Crystal & Space group & System & Theory & Result \\
\hline
Ta-Pt-Ni compound Ta$_{2}$Pt$_{4}$Ni$_{3}$ & C2/m & (0 0 1) slab, 7.5 Å slab & DFT (r2SCAN) & theoretical band gap E$_{g}$ 0.00 eV \\
CaLa$_{2}$ZrO$_{6}$ (calcium lanthanum zirconium oxide) & R3 & substitutional hafnium impurity at the lanthanum site (Hf$_\text{La}$) (site 2 of 2), 1 of 6 replaced & AM05 & net μ$_{spin}$ per cell 1 Bohr magnetons; maximum local spin moment 0.161 Bohr magnetons \\